Computed values

r2SCAN+rVV10 predicts that a free-standing (100) film of 8 cation layers cut from tetragonal (P42/nmc) Hf0.5Zr0.5O2 (indexed on a 3.6 × 3.6 × 5.2 Å cell, Hf and Zr in alternate planes, with 5 H2O taken up on each face per 37 Å² cell) (remark: not checked against measurements; it may have no barrier to the lower form; only metastable) has a mean cation Bader charge in cation layer 1 (counted from the surface, mean of both faces) of 2.67 e, a mean cation Bader charge in cation layer 2 (counted from the surface, mean of both faces) of 2.69 e, a mean cation Bader charge in cation layer 3 (counted from the surface, mean of both faces) of 2.68 e and a mean cation Bader charge in cation layer 4 (counted from the surface, mean of both faces) of 2.68 e.
r2SCAN+rVV10 predicts that a free-standing (11-20)-cut membrane of corundum-structured Al2O3 (R-3c) comprising 6 cationic layers (indexed on a 4.8 × 4.8 × 13.0 Å cell, with 1 × (3 O replaced by 2 N) on each face per 36 Å² cell) (remark: not checked against measurements) has a mean cation Bader charge in cation layer 1 (counted from the surface, mean of both faces) of 2.45 e, a mean cation Bader charge in cation layer 2 (counted from the surface, mean of both faces) of 2.51 e and a mean cation Bader charge in cation layer 3 (counted from the surface, mean of both faces) of 2.52 e.
r2SCAN+rVV10 predicts that an unsupported 6-cation-layer HfO2 (100) slab cleaved from the cubic Fm-3m phase (with 1 H2O taken up on each face per 25 Å² cell) (remark: not checked against measurements; the film left that phase as it relaxed, and what it became depends on the search) has a mean cation Bader charge in cation layer 1 (counted from the surface, mean of both faces) of 2.64 e, a mean cation Bader charge in cation layer 2 (counted from the surface, mean of both faces) of 2.66 e and a mean cation Bader charge in cation layer 3 (counted from the surface, mean of both faces) of 2.66 e.
r2SCAN+rVV10 predicts that a free-standing (100) film of 8 cation layers cut from rock salt (Fm-3m) MgO (2×2 cell, with 4 HF taken up on each face per 35 Å² cell) (remark: not checked against measurements) has a mean cation Bader charge in cation layer 1 (counted from the surface, mean of both faces) of 1.69 e, a mean cation Bader charge in cation layer 2 (counted from the surface, mean of both faces) of 1.68 e, a mean cation Bader charge in cation layer 3 (counted from the surface, mean of both faces) of 1.67 e and a mean cation Bader charge in cation layer 4 (counted from the surface, mean of both faces) of 1.67 e.